DFT results

We ran r2SCAN meta-GGA on TaZnO₃F (P-1) (T/K = 300) and found that its grain-interior phonon thermal conductivity parallel to a at 100 nm grain size is 2.9 W/mK, its lattice thermal conductivity along the b axis within a single 100 nm grain is 1.8 W/mK and its lattice thermal conductivity along the c axis within a single 100 nm grain is 2.6 W/mK. We ran r2SCAN meta-GGA on WZn₂AgO₆ (P1) (T/K = 300) and found that its grain-interior phonon thermal conductivity parallel to a at 100 nm grain size is 2.6 W/mK, its lattice thermal conductivity along the b axis within a single 100 nm grain is 2.6 W/mK and its lattice thermal conductivity along the c axis within a single 100 nm grain is 2.3 W/mK. When NpNiBaO₆ (C2) (T/K = 600) is calculated with r2SCAN+U, the grain-interior phonon thermal conductivity parallel to a at 100 nm grain size is 1.5 W/mK, the lattice thermal conductivity along the b axis within a single 100 nm grain is 1.6 W/mK and the lattice thermal conductivity along the c axis within a single 100 nm grain is 1.1 W/mK. We ran r2SCAN+rVV10 on Bi₂Mg₂Ca (P-3m1) (T/K = 300) and found that its grain-interior phonon thermal conductivity parallel to a at 100 nm grain size is 3.1 W/mK, its lattice thermal conductivity along the b axis within a single 100 nm grain is 3.1 W/mK and its lattice thermal conductivity along the c axis within a single 100 nm grain is 2.8 W/mK. We ran r2SCAN meta-GGA on AgAsO₄ (C2/c) (T/K = 300) and found that its grain-interior phonon thermal conductivity parallel to a at 100 nm grain size is 8.5 W/mK, its lattice thermal conductivity along the b axis within a single 100 nm grain is 2.7 W/mK and its lattice thermal conductivity along the c axis within a single 100 nm grain is 7.1 W/mK. When SrCa2WO6 (R3) (at 300 K) is calculated with r2SCAN meta-GGA, the grain-interior phonon thermal conductivity parallel to a at 100 nm grain size is 2.6 W/mK, the lattice thermal conductivity along the b axis within a single 100 nm grain is 2.6 W/mK and the lattice thermal conductivity along the c axis within a single 100 nm grain is 2.3 W/mK. We ran r2SCAN meta-GGA on SrB₂S₄ (Cccm) (T/K = 300) and found that its grain-interior phonon thermal conductivity parallel to a at 100 nm grain size is 14 W/mK, its lattice thermal conductivity along the b axis within a single 100 nm grain is 2.7 W/mK and its lattice thermal conductivity along the c axis within a single 100 nm grain is 2.3 W/mK. We ran r2SCAN meta-GGA on Al₄CdP₄Se (R3m) (T/K = 300) and found that its grain-interior phonon thermal conductivity parallel to a at 100 nm grain size is 14 W/mK, its lattice thermal conductivity along the b axis within a single 100 nm grain is 14 W/mK and its lattice thermal conductivity along the c axis within a single 100 nm grain is 2.0 W/mK. We ran r2SCAN+rVV10 on PdY₆Br₁₀ (P-1) (T/K = 300) and found that its grain-interior phonon thermal conductivity parallel to a at 100 nm grain size is 0.81 W/mK, its lattice thermal conductivity along the b axis within a single 100 nm grain is 0.71 W/mK and its lattice thermal conductivity along the c axis within a single 100 nm grain is 0.65 W/mK. We ran r2SCAN+U on NiVP₂O₈ (P2₁/m) (T/K = 300) and found that its grain-interior phonon thermal conductivity parallel to a at 100 nm grain size is 6.7 W/mK, its lattice thermal conductivity along the b axis within a single 100 nm grain is 5.9 W/mK and its lattice thermal conductivity along the c axis within a single 100 nm grain is 5.5 W/mK. We ran r2SCAN meta-GGA on CrInZnS₄ (Imma) (T/K = 600) and found that its grain-interior phonon thermal conductivity parallel to a at 100 nm grain size is 2.6 W/mK, its lattice thermal conductivity along the b axis within a single 100 nm grain is 2.1 W/mK and its lattice thermal conductivity along the c axis within a single 100 nm grain is 2.0 W/mK. When Mo₃Lu₂O₁₂ (C2/c) (T/K = 600) is calculated with r2SCAN meta-GGA, the grain-interior phonon thermal conductivity parallel to a at 100 nm grain size is 1.1 W/mK, the lattice thermal conductivity along the b axis within a single 100 nm grain is 1.2 W/mK and the lattice thermal conductivity along the c axis within a single 100 nm grain is 1.1 W/mK. We ran r2SCAN+rVV10 on VLiRb₂S₄ (Fddd) (T/K = 300) and found that its grain-interior phonon thermal conductivity parallel to a at 100 nm grain size is 0.76 W/mK, its lattice thermal conductivity along the b axis within a single 100 nm grain is 0.41 W/mK and its lattice thermal conductivity along the c axis within a single 100 nm grain is 0.37 W/mK. When Ba₇CrB₆O₁₈ (P-1) (T/K = 300) is calculated with r2SCAN+U, the grain-interior phonon thermal conductivity parallel to a at 100 nm grain size is 0.96 W/mK, the lattice thermal conductivity along the b axis within a single 100 nm grain is 0.99 W/mK and the lattice thermal conductivity along the c axis within a single 100 nm grain is 1.0 W/mK. We ran r2SCAN+rVV10 on Al₄BaSe₇ (Pc) (T/K = 300) and found that its grain-interior phonon thermal conductivity parallel to a at 100 nm grain size is 0.55 W/mK, its lattice thermal conductivity along the b axis within a single 100 nm grain is 0.47 W/mK and its lattice thermal conductivity along the c axis within a single 100 nm grain is 0.44 W/mK. When MnCuRbTe₂ (I-4m2) (T/K = 300) is calculated with r2SCAN+rVV10, the grain-interior phonon thermal conductivity parallel to a at 100 nm grain size is 1.1 W/mK, the lattice thermal conductivity along the b axis within a single 100 nm grain is 1.1 W/mK and the lattice thermal conductivity along the c axis within a single 100 nm grain is 0.52 W/mK.